First-principles data

GGA-PBEsol predicts that zinc silicon nitride (P3m1, No. 156) (+3.6% biaxial strain in the (0001) plane) (remark: without LO-TO splitting) has an ω<sub>max</sub>(Γ) of 960 cm-1. GW (G0W0 from PBE) gives thallium tantalum selenide (I-43m, No. 217) (on the lattice of Tl3VSe4) a computed lowest direct bandgap of 2.470 eV. HSE06@PBE predicts that ordered Hf<sub>0.75</sub>Zr<sub>0.25</sub>O<sub>2</sub> (Amm2, No. 38) (+1.6% uniaxial strain along [100]) has a computed lowest direct bandgap of 6.401 eV. SCAN predicts that Ti4H5 (P-42m) (+3% biaxial strain in the (001) plane, other dimensions held) has a computed E<sub>g</sub> of 0.00 eV. DFT-LDA gives ordered TiGe<sub>0.25</sub>Si<sub>0.75</sub> (R3, No. 146) an electronic DOS in a window of about ±0.2 eV centered on the Fermi energy of 0.716 states/eV per atom. r2SCAN+D3(BJ)-ATM gives ZrTi2VSi4 (Pmmm) (at 6 GPa) an electronic DOS in a window of about ±0.2 eV centered on the Fermi energy of 0.518 states/eV per atom. GFN1-xTB (tight binding) gives Ga<sub>5</sub>In<sub>2</sub>As<sub>7</sub> (R3m, No. 160) (+2% biaxial strain in the (0001) plane) a V/N of 25.1 Å³ per atom. PET-OMat-S (machine-learned potential) predicts that ZrHfBa<sub>2</sub>O<sub>6</sub> (Fm-3m, No. 225) (+1% biaxial strain in the (001) plane, other dimensions held) has a total energy per atom referenced to zero strain of 3.440 meV per atom and an average of the two in-plane principal stresses (tension taken as positive) of 3.558 GPa. GGA-PBE predicts that AlGaNP (P3m1, No. 156) has a lattice constant a of 3.546 Å, a cell parameter along the c axis of 5.852 Å, a mass per unit volume of 3.692 g/cm³ and an average distance from each atom to its closest neighbor of 2.050 Å. GGA-PBE gives Ga3AuSm (I-4m2) an electronic DOS in a window of about ±0.2 eV centered on the Fermi energy of 1.786 states/eV per atom, a spin polarisation near the Fermi level of 81.06 % and a largest on-site spin moment of 5.444 μB. GGA-PBE predicts that BiCuTeSe (Pmc2<sub>1</sub>, No. 26) (+2% biaxial strain in the (100) plane) has a maximum first-shell bond length around bismuth of 3.308 Å and a strain along the (100) plane normal of -1.121 %. r²SCAN predicts that PbGe (F-43m, No. 216) has a B<sub>0</sub> of 42 GPa.